Calculated properties

- amorphous HfO$_{2}$ with a surface fluorine density of 6.7 nm⁻², surface Hf atom (bonded to 3 O and 3 F, and to Cl of the adsorbate; 2.7 Å below the adsorbate-free surface's top heavy atom) beside intact adsorbed TaCl5, areal coverage of 0.84 per square nanometer: r²SCAN on r²SCAN+rVV10 geometries (remark: one small patch, and a learned potential made the glass; the surface is metastable, as it has a lower form) ground-state partial charge on Hf from Bader analysis 2.67 e, Bader charge of Hf with the core hole (hole charge included) 2.83 e
- AlN(0001) with a 75:25 NH$_{2}$/NH$_{3}$ termination of the top Al atoms, one impact of a neutral 25 eV Ar atom, incident along the normal, on a line that passes 0.88 Å from H 0.5 Å above the top and 0.77 Å from H 0.3 Å above the top, slab at 0 K: r²SCAN molecular dynamics (remark: not checked against measurements; one trajectory, not a mean) number of substrate bonds left broken 0.00
- reduced-density amorphous InGaZnO$_{4}$ (ρ = 5.53 g cm⁻³), O atom (bonded to 2 Ga and 1 Zn; 3.62 Å from the defect) at interstitial H (charge +1; as a hydroxyl; nearest metals Ga at 2.3 Å, Zn at 2.4 Å, Zn at 2.5 Å, Zn at 2.5 Å and Ga at 2.9 Å): r2SCAN (remark: such values missed their lab check; a learned potential made the glass) nuclear quadrupole coupling constant C_Q of ¹⁷O 5.15 MHz, asymmetry parameter η of the electric field gradient tensor 0.10
- silicon monovacancy near the interface of Si$_{2}$N$_{2}$O with the (001) face of silicon, 2.3 Å inside the Si as measured from interface 1, site with 4 bonds to Si, E$_{F}$ = 0 (VBM of Si), relative to elemental Si: r2SCAN (remark: one site in one model; a nearby site is lower; a lower state of another sort isn't counted; not checked against measurements) formation energy of the defect with charge q = -1 4.22 eV
- homogeneous gas reaction in which TaBr$_{5}$ and GeH$_{4}$ swap ligands to yield TaHBr$_{4}$ and GeH$_{3}$Br: ωB97X-D3(BJ) S(TS) − S(separated reactants) at 298 K and 1 bar on the singlet spin surface -141.0 J/(mol K), ZPE(TS) − ΣZPE(isolated reactants) for the singlet path 5.8 kJ/mol
- wurtzite GaN, tantalum at an interstitial site, q = +3, defect density 1×10²⁰ cm⁻³, without phonon-carrier scattering: HSE06 (partly with r²SCAN force constants) + T-matrix and Boltzmann transport (remark: the same calculation in r2SCAN missed its lab check on dopants that give free carriers; the defect's scattering is probably a little low; rough, as a distortion around the defect is nearly unstable) average phonon-defect relaxation rate 1/τ at 1 THz, force-constant change only 4.3 ns⁻¹, average phonon-defect relaxation rate 1/τ at 1.5 THz, force-constant change only 91 ns⁻¹, average phonon-defect relaxation rate 1/τ at 2 THz, force-constant change only 170 ns⁻¹, average phonon-defect relaxation rate 1/τ at 3 THz, force-constant change only 88 ns⁻¹, average phonon-defect relaxation rate 1/τ at 4 THz, force-constant change only 150 ns⁻¹, average phonon-defect relaxation rate 1/τ at 6 THz, force-constant change only 160 ns⁻¹
- α-SnO, tungsten at an interstitial site: HSE06 (remark: an unsure finite-size correction; a lower state may be missing; spin-orbit coupling matters here, and is left out; less sure for a partly filled d or f shell; this method missed its lab check) (0/+) CTL below the CBM 0.03 eV
- monoclinic ZrO$_{2}$, substitutional technetium impurity at the zirconium site, charge +1, spin 1, about C1 symmetry, nucleus: O with 1 Tc at 2.13 Å, 3 Zr at 2.20 to 2.31 Å and 1 O at 2.42 Å, 2.13 Å from the atom with the most spin: r²SCAN on HSE06 geometries (remark: in a test radical the isotropic part was over 25% off the all-electron value) ¹⁷O isotropic hyperfine coupling constant 0.17 MHz, axial component of the ¹⁷O hyperfine tensor, (A∥ − A$_{iso}$)/2 3.05 MHz
- aqueous cleavage of the Si-C bond of Si(OH)$_{3}$-CH$_{2}$F (a cluster model of a low-k film, as made or after a plasma) by HF$_{2}$⁻, explicit solvation by 3 further H2O, 1 mol dm⁻³ etchant, by an associative mechanism: PBE0-D3(BJ)/SMD//B3LYP-D4 (remark: this method missed its lab check; the change with temperature is unreliable; B3LYP-D4 and ωB97M-V disagree, so the saddle may be misplaced) common logarithm of the transition-state theory (TST) rate per bond per second in 1 molar etchant at 80 °C -9.1
- diamond (C), sulfur-magnesium pair ($\mathrm{S_{C}}$–$\mathrm{Mg_{C}}$), charge -1, spin 1/2, about Cs symmetry, nucleus: S with 3 C at 1.71 to 1.84 Å and 1 Mg at 2.12 Å, part of the defect and with the most spin: PBEsol on HSE06 geometries (remark: this charge is never the stable one; probably depends on the cell's size; the isotropic part lacks core polarization) isotropic ³³S hyperfine constant 14.5 MHz, b(³³S) [A∥ = a + 2b] 16.8 MHz
- near-surface Cl diffusion into the Si-terminated C54-TiSi$_{2}$(111) slab, axes a < b < c, 1.5 Cl atoms/nm², from its most stable site on the surface to that 2.15 to 4.3 Å deep: BEEF-vdW on rescaled rev-vdW-DF2 geometries (remark: not checked against measurements; the clean surface is partly reconstructed; the saddle leads to a state with a displaced host atom) overall activation energy (no ZPE) 5.29 eV
- Ag (Fm$\bar{3}$m), substitutional iridium: RPBE on r²SCAN geometries (remark: not checked against measurements) dissolution energy of Ir, referenced to bulk Ir 1.34 eV
- α-quartz SiO$_{2}$ (P3$_{2}$21), zirconium-carbon pair ($\mathrm{Zr_{Si}}$–$\mathrm{C_{Si}}$), charge +1, spin 1/2, about C1 symmetry, nucleus: C with 3 O at 1.25 to 1.30 Å, part of the defect, 2.61 Å from the atom with the most spin: PBEsol on HSE06 geometries isotropic ¹³C hyperfine coupling constant -0.42 MHz, axial component b of the carbon-13 hyperfine tensor (A∥ = a + 2b) 0.93 MHz, Voronoi atomic spin population ρ 0.001 electrons
- Os (P63/mmc), C migration by the interstitial mechanism: r²SCAN+rVV10 on rescaled r²SCAN geometries (remark: the same calculation in r2SCAN missed its lab check on diffusivities) 3D migration energy barrier E$_{m}$ without zero-point correction 1.68 eV, activation energy for three-dimensional migration including r2SCAN zero-point energy 1.67 eV
- MgO (Fm$\bar{3}$m), substitutional manganese impurity at the magnesium site, charge +1, spin 2, about D4h symmetry, nucleus: Mg with 6 O at 2.07 to 2.12 Å, 2.99 Å from the atom with the most spin, mean of 4 alike: DD-PBE0 on HSE06 geometries ²⁵Mg nuclear quadrupole coupling constant 1.17 MHz, Voronoi atomic spin population ρ 0.001 electrons
- Si0.5Ge0.5(100)-(2×1), with one H on each dimer atom, etch step (*Si)2Si(OH)2 + H2O(g) + H2O(g) → (*Si)Si(OH)3 + *SiH + H2O(g) (H2O breaking the Si-Si back bond, with a second H2O as the proton's relay; once the site has reacted with 1 H2O), at the Si that starts bonded to O at 1.64, O at 1.65, Si at 2.36 and Si at 2.36 Å, whose 2.36 Å bond breaks, 1.22 nm² cell: r²SCAN+rVV10 (remark: one random arrangement of the alloy) new Si-O bond length in the product 1.64 Å, new Si-H bond length in the product 1.49 Å
- bixbyite In2O3 (Ia-3), Ga on In's site next to Zn on In's site, charge 0, spin 1/2, on the In site with 6 O at a mean 2.18 Å and the In site with 6 O at a mean 2.19 Å, about C1 symmetry, nucleus: In with 6 O at 2.13 to 2.21 Å, 2.21 Å from the atom with the most spin: DD-PBE0 on HSE06 geometries (remark: a lower, rearranged state exists; the isotropic part lacks core polarization) isotropic part of the ¹¹⁵In hyperfine interaction -103 MHz, axial component of the ¹¹⁵In hyperfine tensor, (A∥ − a$_{iso}$)/2 -2.89 MHz
- substitutional point defect Nb_N in an unsupported h-BN monolayer: rev-vdW-DF2 (remark: the conduction band edge is a weakly bound state; such values missed their lab check) (+/2+) CTL below the CBM 6.31 eV
- TiN(113) surface (Fm$\bar{3}$m), unreconstructed step, vicinal (111) with Ti-terminated terraces, lowest-energy edge in PBEsol at midway chemical potentials, least-coordinated atom N (3 neighbours), 1.3 extra N atoms per period compared with bulk and terraces: PBEsol (remark: not checked against measurements) E$_{surf}$ (chemical potentials midway between the pure elements' limits) 2.63 J m-2
- amorphous oxide of In and Zn in the atomic ratio 1:5, O atom (bonded to 1 In and 3 Zn; 2.59 Å from the defect) at interstitial H (charge -1; as H on metal; nearest metals Zn at 1.7 Å, In at 1.9 Å, In at 2.8 Å, Zn at 2.8 Å and Zn at 2.9 Å): r2SCAN (remark: such values missed their lab check; a learned potential made the glass; usually not the lowest form at this charge; the sign means little, as η is near 1) nuclear quadrupole coupling constant C_Q of ¹⁷O 3.06 MHz, asymmetry parameter η of the electric field gradient tensor 1
- reaction MoCp2Cl2* → MoCp2Cl* + Cl* on Mo(110) precovered with 3.4 C2H5 per nm², lateral cell area: 1.75 nm²: harmonic transition-state theory on RPBE//rev-vdW-DF2 (remark: an adsorbed state may be short-lived; it may split as it lands; may be too fast, as any rise to the separated fragments isn't counted) decadic logarithm of the forward rate coefficient in s⁻¹ at 200 °C 7.4, decadic logarithm of the forward rate coefficient in s⁻¹ at 300 °C 8.2, decadic logarithm of the forward rate coefficient in s⁻¹ at 400 °C 8.8
- gas-phase abstraction Rh(EtCp)(cod) + OH → Rh(cyclo[C(CHCH3)CHCHCHCH])(cod) + H2O, cod: 1,5-cyclooctadiene: PBE0-D3(BJ)//ωB97X-D3(BJ) (remark: the same calculation in ωB97M-V missed its lab check on activation energies) doublet TS enthalpy relative to isolated reactants (T = 298 K) -37.0 kJ/mol
- Ti$_{3}$AlC(001)/a-HfO$_{2}$/Ti$_{3}$AlC(001) MIM structure, Al atom (bonded to 1 O at 1.93 Å and 7 Ti at 2.74 to 3.10 Å; 3.1 Å from the defect's centre; in the electrode's outer plane) at a Ti vacancy (in the electrode's outer plane) in a stack: PBEsol ΔSCF on r²SCAN geometries (remark: atoms' shifts narrowly missed their lab check; one small model of the interface; the stack's own moments are left out) Al 2p BE (vs. E$_{F}$, calibrated to one measured line) 72.77 eV
- acid hydrolysis of the Si–Si bond in the silicon cluster model SiHF$_{2}$-SiH$_{3}$ by H$_{3}$O⁺ in aqueous solution, explicit solvation by 3 further H2O, 1 mol dm⁻³ etchant, by an associative mechanism: r²SCAN-D4/SMD//B3LYP-D4 (remark: this method missed its lab check; probably too high, as the hydronium must stay beside the bond) ΔG of the reactant complex vs. separated reactants (25 °C) 34.3 kJ/mol, G(TS1) − G(separated reactants) for Si–O bond formation with H transfer at 25 °C 105.9 kJ/mol, relative Gibbs energy of the intermediate adduct (25 °C, separated reactants taken as zero) 66.3 kJ/mol, free-energy change at 25 °C on going from the separated reactants to the second transition state (in which Si–Si breaks and H is transferred) 139.9 kJ/mol, free energy of the product complex with respect to the isolated reactants at 25 °C -73.7 kJ/mol